Computed values

compound, symmetry, case, functional, result
ordered Hg₀.₅Cd₀.₅Br, R-3m, -, r2SCAN+rVV10 shifted to the HSE06 gap, refractive index at 589 nm (E ⊥ c) 2.32; refractive index along the c axis at 589 nm 2.30
Zr₂Nb₄Ga₃C₃, C2/c, -, DFT (r2SCAN), partial DOS of Zr 4d states at EF per eV and Zr atom 0.39; partial DOS of Nb 4d states at EF per eV and Nb atom 0.52; partial DOS of Ga 4s states at EF per eV and Ga atom 0.015; partial DOS of Ga 4p states at EF per eV and Ga atom 0.16; partial DOS of C 2p states at EF per eV and C atom 0.064
Zr3Se2, I4/mmm, -, r2SCAN+rVV10, ΔHf -1.23 eV atom⁻¹
Sc₆Ge₂Te₃Se, C2/m, -, DFT (r2SCAN), optical absorption per unit volume of a small spherical particle in water between 400 and 700 nm 15 μm²/μm³; optical absorption per unit volume of a small spherical particle in water between 700 and 1350 nm 5.9 μm²/μm³
VBe12, I4/mmm, -, DFT (r2SCAN), atomic volume 8.3 Å³ per atom
BaRh₁₂Si₆, R-3m, -, DFT (r2SCAN), imaginary part of the interband dielectric function at 0.5 eV 76; imaginary part of the interband dielectric function at 0.75 eV 48; imaginary part of the interband dielectric function at 1 eV 30; imaginary part of the interband dielectric function at 1.25 eV 25; imaginary part of the interband dielectric function at 1.5 eV 19; imaginary part of the interband dielectric function at 2 eV 18
Sc4BiP3, P63/mmc, -, DFT (r2SCAN), mean Bader effective charge QB of Sc 1.66 e; mean Bader effective charge QB of Bi -1.22 e; mean Bader effective charge QB of P -1.80 e
CrVSe5, P21/m, -, r2SCAN+rVV10, theoretical band gap 0.00 eV
Sr₂Pd₃Au, R-3m, -, DFT (r2SCAN), per-atom electron population of the occupied Pd(4d) states 9.6; centre of gravity of the occupied Pd 4d states with respect to the Fermi energy -2.60 eV; per-atom electron population of the occupied Au(5d) states 9.7; centre of gravity of the occupied Au 5d states with respect to the Fermi energy -4.78 eV
CsTl₂(CO₃)₂, P-1, -, DFT (r2SCAN), per-atom electron population of the occupied Cs(5p) states 6.0; centre of gravity of the occupied Cs 5p states with respect to the Fermi energy -7.08 eV; per-atom electron population of the occupied Tl(6s) states 1.5; centre of gravity of the occupied Tl 6s states with respect to the Fermi energy -3.85 eV; per-atom electron population of the occupied Tl(6p) states 0.8; centre of gravity of the occupied Tl 6p states with respect to the Fermi energy -4.41 eV
PtRhTe2, Amm2, -, DFT (r2SCAN), ⟨V_Bader⟩(Pt) 22.6 Å^3; ⟨V_Bader⟩(Rh) 19.6 Å^3; ⟨V_Bader⟩(Te) 24.7 Å^3
Tl₂BaMo₂O₈, R-3m, -, DFT (r2SCAN), "∂Eg/∂p -126 meV/GPa; theoretical slope of Eg versus the natural logarithm of volume 5.16 eV; theoretical direct band gap deformation potential ∂Eg,dir/∂ln V 4.20 eV; hydrostatic bulk modulus 41.1 GPa"
ScNi₂RhB, P4/mmm, -, DFT (r2SCAN), ⟨V_Bader⟩(Sc) 10.2 Å^3; ⟨V_Bader⟩(Ni) 13.3 Å^3; ⟨V_Bader⟩(Rh) 18.0 Å^3; ⟨V_Bader⟩(B) 7.1 Å^3
Y₅S₄, R-3m, -, DFT (r2SCAN), CIE L* 82; a* (CIELAB colour) -1; CIELAB b* 30; CIELAB chroma C* 30
MnGa, I4₁/amd, -, DFT (r2SCAN), magnetization M 1.55 μB per atom
NaBa₃Gd₃Si₆O₂₀, Ama2, recoil-free γ-ray resonance absorption by gadolinium-155, DFT (r2SCAN), mean isomer shift δ with respect to a source in SmPd₃ 0.55 mm/s